Calculated properties

formula; space group; theory; result
ZrNbV2Ge2; P4mm, #99; DFT-r2SCAN; V/N 16.1 Å3/atom
EuGaSn; P63/mmc, #194; DFT-r2SCAN; "volume-specific absorption cross-section σ_abs/V of a small sphere in H₂O (400–700 nm) 12 μm²/μm³; volume-specific absorption cross-section σ_abs/V of a small sphere in H₂O (700–1350 nm) 3.0 μm²/μm³"
A15 iron; -; DFT-r2SCAN; "interband ε2 at 0.5 eV 49; interband ε2 at 0.75 eV 24; interband ε2 at 1 eV 24; interband ε2 at 1.25 eV 23; interband ε2 at 1.5 eV 24; interband ε2 at 2 eV 26"
La2MgIr3P4; P-4m2, #115; DFT-r2SCAN; "λ at the reflectance dip 480 nm; reflectance at the dip minimum 35 %"
ScPd4; Imma, #74; DFT-r2SCAN; "number of electrons in occupied 3d states per Sc atom 1.6; barycentre of the filled part of the Sc 3d band referenced to the Fermi energy -2.57 eV; number of electrons in occupied 4d states per Pd atom 9.3; barycentre of the filled part of the Pd 4d band referenced to the Fermi energy -2.68 eV"
CaCu2Al9; I41/amd, #141; DFT-r2SCAN; "interband ε2 at 0.5 eV 204; interband ε2 at 0.75 eV 126; interband ε2 at 1 eV 79; interband ε2 at 1.25 eV 66; interband ε2 at 1.5 eV 48; interband ε2 at 2 eV 26"
Ir5Pt4; I4/mmm; DFT-r2SCAN; formation energy 0.08 eV atom⁻¹
PaTaO5; C2/c, #15; DFT-HSE06; "theoretical minimum direct band gap 4.43 eV; theoretical band gap with SOC 4.37 eV; theoretical minimum direct band gap with spin-orbit coupling 4.37 eV"